According to rev-vdW-DF2, TiCp adsorbed on Al-terminated Al3Ti(110) (remark: this method missed its lab check) has a formation energy relative to Ti(s), CH4(g) and H2(g) of 3.97 eV.

At the optB88-vdW//rev-vdW-DF2 level, an adlayer of atomic H on Mo(111) (1.2 nm² cell) (remark: at best metastable in rev-vdW-DF2) shows an average formation energy per adsorbate with respect to H2 gas, 23.3 adsorbates/nm² of -0.30 eV.